crystal, symmetry, system, functional, surface energy [J/m2], experiment
HfZr2N3, I4/mmm, "(001) surface, 13.6 Å film", PET-OMat-S (machine-learned potential), 1.26, -
α-cristobalite SiO2, P41212, "(001) face, 7.1 Å thin film", Vashishta (force field), 0.32, "SiO2 (amorphous): mean surface energy = 0.26 J/m² (296 K, total surface energy, anhydrous, heat of solution)"